Q: What does r2SCAN+rVV10 give for an unsupported 6-cation-layer (100) slab cleaved from ferroelectric o-ZrO₂ (Pca21) (polar axis along c, 2 H₂O adsorbed on each surface per 26 Å² cell) (remark: not checked against measurements; sensitive to the arrangement of H; the k-mesh can miss a band edge)?
A: The average ionization potential of the two surfaces is 6.40 eV, the electron affinity E_vac − EC (avg. of both sides) is 1.85 eV and the calculated band gap (counting any surface states) is 4.56 eV.

Q: What does one-shot HSE06 on r2SCAN+rVV10 orbitals and geometries give for a freestanding Hf₀.₅Zr₀.₅O₂ membrane with (110) faces and 4 cation layers, derived from the monoclinic P21/c polymorph (alternately stacked hafnium and zirconium planes, uncoated) (remark: this method missed its lab check; the k-mesh can miss a band edge)?
A: The ionisation energy from the bulk band edge (mean of both faces) is 6.94 eV.

Task: estimate the HSE06 on r2SCAN+rVV10 geometries result for an unsupported 8-cation-layer (011) slab cleaved from ferroelectric o-HfO₂ (Pca21) (c-axis polarization, per 37 Å² cell: 1 extra NH₂⁻ on the positive side, 1 extra H⁺ on the negative side) (remark: this method missed its lab check; sensitive to the arrangement of H; the k-mesh can miss a band edge).
Answer: depth of the bulk valence band maximum below the vacuum level of the positive polar face 7.97 eV and bulk-based ionization potential (IP) of the negative polar face 6.85 eV